Computed values

With transition-state theory on rev-vdW-DF2//r²SCAN+rVV10, we obtain for the reaction O-H* + MoOCl4 → O-MoOCl3* + HCl on aminated monoclinic HfO2(001), with 3.8 bridging NH2 and 3.8 bridging OH per nm² (1.06 nm² cell, gas at 10 Pa) (remark: this method missed its lab check on sticking probabilities; a higher saddle may lie on the way; an unconfirmed saddle; from a constrained structure, not a true saddle; the slab has a lower form; with estimated vibrations) a Arrhenius activation energy of the reaction from the adsorbed state (250 °C) of 0.14 eV, a log10 of the rate constant of the reaction from the adsorbed state in s⁻¹ (250 °C) of 11.5 and a log10 of the reaction probability per collision (250 °C) of -0.6.

Calculations on the reaction O-H* + AlHMe2 → O-AlMe2* + H2 (AlHMe2 = hydridodimethylaluminium) at a full inhibitor layer of (dimethylamino)trimethylsilane (bound by SiMe3(NMe2) + H* → SiC3H9* + C2H7N; 0.7 per nm²) on model SiOCH: methylated a-SiO2, 2.8 Si-CH3 nm⁻², 1.4 OH nm⁻² (at a gas pressure of 10 Pa, in a 1.45 nm² simulation cell) with transition-state theory on ωB97M-V//r²SCAN+rVV10 (remark: not checked against measurements; one patch of a glass that a learned potential made; the slab may have a lower form; with estimated vibrations) yield a Arrhenius activation energy of the reaction from the adsorbed state (250 °C) of 1.35 eV, a log10 of the rate constant of the reaction from the adsorbed state in s⁻¹ (250 °C) of 0.2, a log10 of the reverse rate constant in s⁻¹ (250 °C) of -5.3 and a log10 of the reaction probability per collision (250 °C) of -10.5.